Calculated properties

Q: What does DFT (PBEsol) give for wurtzite aluminium phosphide?
A: The volume per atom is 20.4 Å3/atom.